Sn2Ge4SiC [Fmm2]
functional: DFT-r2SCAN
remark: doubtful: the cell and its end members may not have kept one structure
ΔE_mix vs. Pmm2 SnGe2C and Pmm2 SnGe2Si: -26.77 meV/atom